First-principles data

compound & symmetry & case & method & remark & result \\
\hline
ScRuPtSn & I-4m2 & - & vdW-DF3-opt1 & - & density of states within about 0.2 eV of the Fermi level 0.272 states/eV per atom; mean Fermi velocity 7.178 10⁵ m/s \\
BaCaZn & I4mm & - & optB86b-vdW & - & density of states within about 0.2 eV of the Fermi level 1.015 states/eV per atom; mean Fermi velocity 3.528 10⁵ m/s \\
SrAgCu & - & (11-20) film, about 11 Å thick & LDA & doubtful & density of states within about 0.2 eV of the Fermi level 0.403 states/eV per atom \\
AlB2-type gadolinium diboride & - & (11$\bar{2}$0) facet, 6.5 Å thick film & HSE06 & - & density of states within about 0.2 eV of the Fermi level 0.372 states/eV per atom; spin polarisation near the Fermi level 3.77 %; largest spin moment on one atom 7.106 μB \\
Pd$_{5}$Te$_{2}$ & C2/m & (001) facet, 11.8 Å thick film & HSE06 & doubtful: a label or description may not fit the structure that was computed & density of states within about 0.2 eV of the Fermi level 0.408 states/eV per atom \\
Zr$_{2}$TiN$_{2}$ & C2/m & (100) facet, 9.2 Å thick film & PBEsol & - & density of states within about 0.2 eV of the Fermi level 0.802 states/eV per atom \\
La$_{4}$AgAl & P4/mmm & (101) facet, 10.9 Å thick film & LDA & - & density of states within about 0.2 eV of the Fermi level 1.163 states/eV per atom \\
ScAlGe & I4/mmm & - & PBEsol & - & density of states within about 0.2 eV of the Fermi level 0.405 states/eV per atom \\
Heusler Rh$_{2}$CuSn & - & (110) facet, 8.7 Å thick film & v2-sregTM & - & density of states within about 0.2 eV of the Fermi level 0.727 states/eV per atom \\
Au$_{8}$Zn$_{2}$Sn & C2/m & (001) facet, 12.8 Å thick film & PBEsol & doubtful & density of states within about 0.2 eV of the Fermi level 0.263 states/eV per atom \\
Rh$_{3}$Zn$_{2}$Sb & P$\bar{3}$m1 & (11$\bar{2}$0) facet, 4.3 Å thick film & r2SCAN & - & density of states within about 0.2 eV of the Fermi level 0.677 states/eV per atom \\
La$_{3}$AlO & Cmcm & (100) facet, 7.6 Å thick film & r2SCAN & - & density of states within about 0.2 eV of the Fermi level 1.056 states/eV per atom \\
ordered Zr$_{0.5}$Ti$_{0.5}$As & P6$_{3}$mc & (11$\bar{2}$0) facet, 9.2 Å thick film & HSE06 & - & density of states within about 0.2 eV of the Fermi level 0.473 states/eV per atom \\
SrPdGa$_{2}$ & R$\bar{3}$m & (11$\bar{2}$0) facet, 4.3 Å thick film & PBEsol & - & density of states within about 0.2 eV of the Fermi level 0.653 states/eV per atom \\
MgYPt4Al2 & R-3m & - & PBEsol & - & density of states within about 0.2 eV of the Fermi level 0.430 states/eV per atom; shear modulus (Hill average) 49.73 GPa; Young's modulus (Hill average) 133.3 GPa; elastic constant C11 241.4 GPa; elastic constant C12 126.8 GPa; elastic constant C13 103.9 GPa \\
Co$_{3}$Zn$_{2}$Ge$_{2}$ & R$\bar{3}$m & - & PBEsol & - & density of states within about 0.2 eV of the Fermi level 0.671 states/eV per atom; shear modulus (Hill average) 71.48 GPa; Young's modulus (Hill average) 187.4 GPa; elastic constant C11 300.3 GPa; elastic constant C12 148.3 GPa; elastic constant C13 92.88 GPa \\
ScZrSnC & P63mc & - & r2SCAN & - & density of states within about 0.2 eV of the Fermi level 0.251 states/eV per atom \\
Mg6RhAg2 & P-3m1 & (0001) surface, 8.7 Å film & WC & doubtful & density of states within about 0.2 eV of the Fermi level 0.491 states/eV per atom \\
LaIrGeN & P4/nmm & (100) facet, 12.1 Å thick film & r2SCAN & - & density of states within about 0.2 eV of the Fermi level 0.269 states/eV per atom \\
Zr$_{5}$NiZn$_{4}$ & P4/mmm & (110) facet, 9.2 Å thick film & HSE06 & - & density of states within about 0.2 eV of the Fermi level 0.694 states/eV per atom \\
NiAl$_{5}$ & P4/mmm & - & PBEsol & - & density of states within about 0.2 eV of the Fermi level 0.399 states/eV per atom \\
NiS2 & Pnnm & - & PBEsol & - & density of states within about 0.2 eV of the Fermi level 0.746 states/eV per atom \\
RuNiCuAl2 & I4mm & (100) surface, 5.9 Å film & LDA (VWN) & - & density of states within about 0.2 eV of the Fermi level 0.782 states/eV per atom \\
Cu$_{2}$Al & Cmcm & (001) facet, 8.5 Å thick film & LDA & - & density of states within about 0.2 eV of the Fermi level 0.376 states/eV per atom \\